{"formula": "PbZnTe2", "sg": "P-6m2, #187", "case": "at 2 GPa", "xc": "PBEsol+D3", "theoretical band-gap energy [eV]": 0.00}
{"formula": "ordered W0.5Mo0.5N", "sg": "P-6m2, #187", "xc": "MACE-MPA-0 (machine-learned potential)", "cell volume per atom [A^3/atom]": 9.9}
{"formula": "Pb2SnTiO6", "sg": "P4/mmm, #123", "xc": "SevenNet-l3i5 (machine-learned potential)", "cell volume per atom [A^3/atom]": 13.3}
{"formula": "rhombohedral MnBi2Se4", "xc": "rev-vdW-DF2", "cell volume per atom [A^3/atom]": 26.3}
{"formula": "Ni4TiSiO8", "sg": "F-43m, #216", "case": "on the lattice of Ni4TiGeO8", "xc": "PBEsol+U", "largest atomic spin magnetic moment [μ_B]": 1.678}
{"formula": "PtHgIn", "sg": "P3m1, #156", "case": "P3m1 order with 67% unlike pairs", "xc": "DFT-LDA", "DOS within ~0.4 eV of EF [states/eV per atom]": 0.399}
{"formula": "alpha-Si3N4", "case": "-3% biaxial strain in the (0001) plane", "xc": "GFN1-xTB (tight binding)", "electron effective mass [m_e]": 1.23, "measured": "Si3N4 (amorphous): electron mass = 0.5 m_e (film, approximate value)"}
{"formula": "SrNiOS", "sg": "Pmmm, #47", "xc": "DFT (PBE)", "DOS within ~0.2 eV of EF [states/eV per atom]": 0.749, "average electron speed at the Fermi level [10⁵ m/s]": 2.807}